Calculated properties

iridium (Ir) in Fm-3m, (111) cleavage with W replacing Ir atoms at the fracture plane, W areal density 3.91 nm⁻², i.e. 1 per 4 in-plane primitive cells, uncharged cell, interlayer spacing 2.22 Å at the cut by DFT (r2SCAN) (remark: not checked against measurements) → change in unrelaxed cleavage energy per W atom with respect to the pristine crystal 0.60 eV, maximum traction under rigid separation 44.6 GPa, relative change in cohesive strength (peak traction) vs. the pure crystal 5.0 %